transition-state theory on rev-vdW-DF2//r2SCAN+rVV10 predicts that the reaction O-H* + SiCl4 → O-SiCl3* + HCl on SiOCH, modeled as methylated amorphous SiO2 with 2.8 Si-CH3 and 1.4 OH per nm² (A = 1.45 nm², P = 10 Pa) (remark: this method missed its lab check on sticking probabilities; one patch of a glass that a learned potential made; the slab may have a lower form) has a log10 of the site-normalised net rate (s⁻¹) at 150 °C, parallel reactions not considered of -7.5, a log10 of the site-normalised net rate (s⁻¹) at 250 °C, parallel reactions not considered of -6.2, a log10 of the site-normalised net rate (s⁻¹) at 350 °C, parallel reactions not considered of -5.2 and a log10 of the site-normalised net rate (s⁻¹) at 450 °C, parallel reactions not considered of -4.5.